beta-Si₃N₄ (P6₃/m), (Oᵢ–Si_N) defect complex, charge -3, on the N site with 3 Si at 1.73 to 1.74 Å, atom: N with 3 Si at 1.67 to 1.88 Å, 2.8 Å from the defect
functional: DFT (r2SCAN)
N Bader charge q (ground state): -2.29 e
Bader charge difference Δq of N (defective minus pristine crystal): 0.02 e